Simulation summary

* Al$_3$GaIn$_3$P$_7$ (Cm, monoclinic), neutral phosphorus vacancy defect (VP) (site 3 of 7), calculated in a cell of 42 atoms: r2SCAN+rVV10 (remark: doubtful) net spin moment of the cell 1 μB
* PbZrO3 (Imma), Ga substituting for Pb, 1 in 8: BEEF-vdW net spin moment of the cell 0.999 μB